Calculated properties

crystal	symmetry	theory	result
LaAlSiS₅	Pna2₁, No. 33	r2SCAN+rVV10	volume 21 Å³ per atom
VP(1 0 7) slab	I4₁md, No. 109	r²SCAN	specific surface energy 2.3 J/m2
LiYVO₄	Pmc2₁, No. 26	r2SCAN+U	magnetization M 0.0 μB per atom
Mn₄CoAu(2 0 1) slab	P4₂/mmc, No. 131	r²SCAN	specific surface energy 1.7 J/m2